Calculated properties

HSE06 gives V_O + H near the interface of a-ZrO2 on a-Al2O3 (at a depth of 5.2 Å in amorphous Al2O3 from interface 1) (remark: one site in one model; the passivant doesn't stay bonded at the defect; a nearby site is lower; a lower state of another sort isn't counted; includes a wider rearrangement of the stack; its depth differs with its charge; this method missed its lab check) a transition level above valence band of amorphous ZrO2 (+3/+1) of 2.60 eV.

r²SCAN gives an O atom (bonded to 1 In and 3 Zn; 3.20 Å from the defect) at an O vacancy holding one H (charge +1; as H on metal; the missing O was bonded to 1 In and 2 Zn; nearest metals Zn at 1.8 Å, In at 2.1 Å, Zn at 2.4 Å, Zn at 3.4 Å and Zn at 3.5 Å) in amorphous In-Zn-O with In:Zn = 1:1 (remark: not checked against measurements; a learned potential made the glass; the structure isn't a minimum in HSE06; without the cell's charged background, about 0.2 eV higher per unit of positive charge; with the core hole its sign may differ) an initial-state O 1s binding-energy shift (relative to its element's mean in the defect-free film) of 0.05 eV and an initial-state O 1s binding-energy shift (relative to the same atom without the defect) of 0.04 eV.

PBEsol gives the band of the Hf-N stretch of NH bonded to three Hf (mixed with the bend of NH bonded to three Hf; the higher in wavenumber of 2 such; one mode per cell) at the reacting site after the step N-H* + HfCl4 → N-HfCl3* + HCl on aminated monoclinic HfO2(001) bearing 3.8 μ-NH2 and 3.8 μ-OH per nm² (1.1 nm² surface cell) (remark: such values missed their lab check in r2SCAN+rVV10; the product may have lower forms) a harmonic wavenumber of 637 cm-1.

optB88-vdW//rev-vdW-DF2 predicts that the dissociation of adsorbed Al(CH3)2Cl into adsorbed Al(CH3)Cl and CH3 on the Al/Ni-terminated NiAl(110) surface bearing 2.4 acetylacetonate (acac) per nm² (1.64 nm² cell, acac: acetylacetonate) (remark: the same calculation in rev-vdW-DF2 missed its lab check on clean surfaces' barriers; the saddle has no imaginary mode on a rigid slab; the clean surface's cell may differ in width) has an energy of the transition state less that on the clean surface, both relative to the gas of 0.23 eV.

r2SCAN on HSE06 geometries predicts that the As_Ga–Be_Ga complex in As1 Ga1 (charge 0, spin 1/2, about Cs symmetry, nucleus: As with 3 Ga at 2.46 to 2.47 Å and 1 As at 2.58 Å, with the most spin) has a quadrupole coupling eQVzz/h of ⁷⁵As of 109 MHz and a net spin on the atom (in its Voronoi cell) of 0.203 electrons.

LAK with a full core hole on r2SCAN geometries predicts that an O atom (neighbours Zn at 2.11 Å (which has 5 O), In at 2.15 Å (5 O), In at 2.19 Å (6 O), In at 2.25 Å (6 O)) in amorphous In-Zn-O with In:Zn = 1:5 (defect-free, quenched sample 1, rearranged to a lower-energy structure, broadened by 1 eV, energy axis aligned to the experimental ZnO peak) (remark: such values missed their lab check; a learned potential made the glass) has an onset of the O K-edge absorption (where the cross-section reaches 0.25 Mb) of 531.43 eV, a centroid of the O K-edge absorption (over 528 to 548 eV) of 538.13 eV, a peak energy of the O K-edge absorption (1st of 3 peaks) of 533.4 eV, a peak energy of the O K-edge absorption (2nd of 3 peaks) of 537.7 eV and a peak energy of the O K-edge absorption (3rd of 3 peaks) of 541.3 eV.

PBEsol on HSE06 geometries gives the point defect Ru_Ge in rutile GeO2 in P42/mnm (charge +1, spin 3/2, about D2h symmetry, nucleus: O with 3 Ge at 1.87 to 1.92 Å, 4.41 Å from the atom with the most spin, mean of 8 alike) (remark: not a gapped ground state in this method) an isotropic ¹⁷O hyperfine coupling a of -0.35 MHz, an axial ¹⁷O hyperfine coupling b (A∥ = a + 2b) of -0.44 MHz, a quadrupole coupling eQVzz/h of ¹⁷O of 7.69 MHz and a net spin on the atom (in its Voronoi cell) of 0.006 electrons.

HISS gives interstitial H near the interface of amorphous Al2O3 on ZnO(11-20) (2.7 Å into the amorphous Al2O3 from interface 1, bonded to 1 O at charge +1, bonded to 2 Al at charge -1, Fermi level at the VBM of ZnO, against H2 molecules) (remark: one site in one model; not checked against measurements) a formation energy (charge -1) of 4.48 eV.

BEEF-vdW on rescaled rev-vdW-DF2 geometries gives a substitutional hydrogen impurity on a host site 3.9 Å below the stepped (10-15) face of ruthenium (H at the side of the vacancy, vacancy formation included) (remark: the same calculation in rev-vdW-DF2 missed its lab check on pure metals) a substitution energy (H taken from gaseous ½ H2, Ru returned to solid Ru) of 2.63 eV.

ωB97M-V//ωB97X-D3(BJ) gives the gas-phase reaction MoH2Cp2 + Si(NH2)(OSiH3)3 → MoH2(NH2)Cp + Si(OSiH3)3(cyclo[CHCHCHCHCH]) (second reactant: a molecular model of an amino group on oxide; surface modeled: silicon oxynitride) (remark: another of the model's groups binds in the highest saddle, which may lie too low) a Eckart tunneling factor at the highest transition state (100 °C) of 1, a Eckart tunneling factor at the highest transition state (200 °C) of 1, a Eckart tunneling factor at the highest transition state (300 °C) of 1 and a Eckart tunneling factor at the highest transition state (400 °C) of 1.

r2SCAN with a full core hole gives an O atom (of a hydroxyl; neighbours Ga at 1.88 Å (which has 4 O), Zn at 2.15 Å (5 O), In at 2.32 Å (6 O); H at 1.023 Å; 1.02 Å from the defect) at interstitial H (charge +1; as a hydroxyl; nearest metals In at 2.5 Å, Ga at 2.6 Å, Zn at 2.6 Å, In at 2.6 Å and In at 2.7 Å) in In-Ga-Zn oxide (amorphous, 3:1:1 metal atomic ratio) (broadened by 1 eV, energy scale aligned to the experimental peak of ZnO) (remark: such values missed their lab check; a learned potential made the glass) an onset of the O K-edge absorption (where the cross-section reaches 0.25 Mb) of 533.68 eV, a centroid of the O K-edge absorption (over 528 to 548 eV) of 539.94 eV, a peak energy of the O K-edge absorption (1st of 2 peaks) of 535.8 eV and a peak energy of the O K-edge absorption (2nd of 2 peaks) of 539.5 eV.

HSE06 on r2SCAN geometries gives an O atom (bonded to 3 Ga; 3.74 Å from the defect) at interstitial H (charge +1; as a hydroxyl; nearest metals Ga at 2.3 Å, Ga at 2.5 Å, Ga at 2.6 Å, Ga at 2.7 Å and Ga at 2.9 Å) in amorphous In-Ga-O with In:Ga = 1:5 (remark: such values missed their lab check; a learned potential made the glass) a quadrupole coupling C_Q of ¹⁷O of 3.22 MHz.

r2SCAN+rVV10 predicts that the band of the bend of OH bonded to Hf and Si (the lower in wavenumber of 2 such; one mode per cell) at the reacting site after the step O-H* + HfCl4 → O-HfCl3* + HCl on α-quartz SiO2(10-10) covered with vicinal silanols at a density of 7.6 nm⁻² (1.3 nm² surface cell) (remark: not checked against measurements; the product may have lower forms) has an infrared intensity (per cell, field normal to the surface) of 0.6 km/mol.

RPBE//rev-vdW-DF2 gives SiCl3N(C(CH3)(NCH3))(CH3) adsorbed on Co/Si-terminated CoSi2(110) (remark: the same calculation in rev-vdW-DF2 missed its lab check; a lower, chelated state may have been missed) an adsorption energy (negative if bound) of 0.46 eV and a formation energy (against CH4(g), NH3(g), SiH4(g), HCl(g) and H2(g)) of 3.39 eV.

r²SCAN gives GaP (F-43m) with Mg on 3.12% of the Ga sites (7.7×10²⁰ cm⁻³) (periodic array of neutral dopants, at the undoped r2SCAN lattice, no spin-orbit coupling) (remark: not checked against measurements) a shift of the valence band edge on doping (aligned at the host's cores) of 0.064 eV, a spectral weight kept by the valence band edge of 97 %, a share of the valence band edge on Mg of 0.5 %, a shift of the conduction band edge on doping (aligned at the host's cores) of 0.054 eV, a spectral weight kept by the conduction band edge of 97 % and a share of the conduction band edge on Mg of 0.2 %.

r²SCAN predicts that an O atom (bonded to 2 In and 1 Ga; 3.83 Å from the defect) at an O vacancy holding one H (charge -1; as H on metal; the missing O was bonded to 3 Ga; nearest metals Ga at 2.0 Å, Ga at 2.0 Å, Ga at 2.6 Å, In at 3.2 Å and Ga at 3.3 Å) in amorphous In-Ga-O with In:Ga = 1:2 (remark: not checked against measurements; a learned potential made the glass; metals trap two of the electrons, and in HSE06 such forms are almost never as stable as charge +1; without the cell's charged background, about 0.2 eV higher per unit of positive charge; with the core hole its sign may differ) has an initial-state O 1s binding-energy shift (relative to its element's mean in the defect-free film) of -0.64 eV and an initial-state O 1s binding-energy shift (relative to the same atom without the defect) of 0.08 eV.

ωB97M-V//ωB97X-D3(BJ) predicts that the product complex for the gas-phase protonolysis reaction MoH(O)2I + H2 → MoH2(O)2 + HI (S = 0) (remark: not checked against measurements) has an enthalpy at 298 K relative to the separated reactants of 88.8 kJ/mol.

DD-RSH-CAM gives Cd on Y's site in YAG (Y3Al5O12) in Ia-3d (remark: this method missed its lab check on levels) an emission width at 300 K (electron capture at charge 0) of 0.80 eV.

HSE06 on r2SCAN geometries gives Zn2SnO4 (P4122) with 12.5% of the Sn sites occupied by Si (1.5×10²¹ cm⁻³) (neutral dopants in a periodic supercell, undoped r2SCAN lattice parameters, without SOC) (remark: not checked against measurements) a dopant scattering potential for electrons (rms matrix element times cell volume, between states 0.81 Å⁻¹ apart and 1.69 eV from the band edge) of 44 eV Å³.

LC-ωPBE-D3(BJ)/SMD//B3LYP-D4 with no outer waters gives the aqueous equilibrium [CeF4(H2O)3]⁻ + F⁻ ⇌ [CeF5]²⁻ + 3 H2O (remark: the same calculation in ωB97M-V/SMD missed its lab check; the method's mean absolute error on like measurements is 10.4 log units) a log10 of the binding constant at 25 °C of 13.0.

r²SCAN gives an O atom (bonded to 2 In and 1 Ga; to 3 In and 1 Ga without the defect; 3.09 Å from the defect) at an O vacancy with one H 3.9 Å away (charge -1; as H on metal; the missing O was bonded to 1 In and 2 Ga; the metals nearest to the vacant site are In at 1.4 Å, Ga at 1.7 Å, Zn at 2.2 Å, Ga at 2.8 Å and Zn at 3.6 Å) in In-Ga-Zn oxide (amorphous, 1:2:1 metal atomic ratio) (remark: not checked against measurements; a learned potential made the glass; metals trap two of the electrons, and in HSE06 such forms are almost never as stable as charge +1; without the cell's charged background, about 0.2 eV higher per unit of positive charge; with the core hole its sign may differ) an initial-state O 1s binding-energy shift (relative to its element's mean in the defect-free film) of -0.34 eV and an initial-state O 1s binding-energy shift (relative to the same atom without the defect) of -0.12 eV.

ωB97M-V//r2SCAN+rVV10 gives the reaction Ga(CH3)3(g) + H* → Ga(CH3)2* + CH4(g) (exchange with a surface group; the two bonds swap partners) at a surface Si atom on H-covered Si(111) (1.15 nm² cell) (remark: not checked against measurements) an activation barrier (from the adsorbed state) of 1.44 eV, a transition-state energy (relative to the separated reactants) of 1.04 eV, a reverse barrier (from the adsorbed products) of 2.09 eV and an overall barrier (largest rise from any state to a later one, desorption included) of 1.44 eV.

PBE0-D3(BJ) on r2SCAN+rVV10 geometries gives one N2 molecule in amorphous-phase Hf2Si2O5N2 (single-cell bottleneck, center-to-nearest-atom distance 1.81 Å in the pristine glass, closest approach 2.11 Å between N and Hf) (remark: not checked against measurements; a learned potential made the glass; bonds of the glass change; for the intact gas, which may also react with the glass) a barrier to permeation (highest point of the easiest path through the glass, relative to the free gas) of 4.12 eV and a barrier to diffusion (highest point of the easiest path through the glass, relative to the lowest site) of 3.13 eV.

r2SCAN on r2SCAN+rVV10 geometries gives a surface Al atom (bonded to 3 N, and to N of the adsorbate; 0.2 Å above the adsorbate-free surface's top heavy atom) beside the adsorbed product of the step SiH3(NiPr2) → SiH3* + NiPr2* on clean (10-10)-oriented AlN surface (1.08 nm⁻² coverage) (remark: the product may have lower forms) a Bader charge of Al (ground state) of 2.41 e and a Bader charge of Al (with the core hole, counting its charge) of 2.67 e.